Sr4N2HBr (space group R-3m, No. 166)
functional: PBEsol
elastic constant C33: 73.44 GPa
elastic constant C44: 27.04 GPa
Poisson's ratio (Hill average): 0.231
longitudinal speed of sound in a polycrystal: 4.441 km/s
transverse speed of sound in a polycrystal: 2.627 km/s
elastic Debye temperature: 311.8 K

LaTi2PdRh (space group I4mm, No. 107)
functional: HSE06
elastic constant C33: 138.9 GPa
elastic constant C44: 24.07 GPa
Poisson's ratio (Hill average): 0.361
longitudinal speed of sound in a polycrystal: 4.646 km/s
transverse speed of sound in a polycrystal: 2.169 km/s
elastic Debye temperature: 266.8 K

WPt3Cu2 (space group P4/mmm, No. 123)
functional: PBEsol
elastic constant C33: 291.8 GPa
elastic constant C44: 132.9 GPa
Drude plasma energy (mean over directions): 5.483 eV
Drude plasma energy (in the basal plane): 5.884 eV
Drude plasma energy (along c): 4.577 eV
resistivity times mean free path, ρλ (mean over directions): 9.165 10⁻¹⁶ Ω m²

ZnGePAs (space group R3m, No. 160)
functional: HSE06
elastic constant C33: 126.1 GPa
elastic constant C44: 34.42 GPa
Poisson's ratio (Hill average): 0.242
longitudinal speed of sound in a polycrystal: 5.143 km/s
transverse speed of sound in a polycrystal: 2.999 km/s
elastic Debye temperature: 355.2 K